monoclinic TiZrS$_4$ [P2$_1$/m]; MACE-MPA-0 (machine-learned potential); average volume per atom 19.5 Å³/atom
Mg5S2Se2Te [I-4m2]; DFT (PBE); lowest optical phonon frequency at Γ (imaginary shown as negative) 46.94 cm-1